## hcp Ni(0001) surface [P63/mmc], thickness t = 16.1 Å
PBEsol results
vacuum work function: 5.2 eV
measured: Ni (Fm-3m): work function = 5.2 eV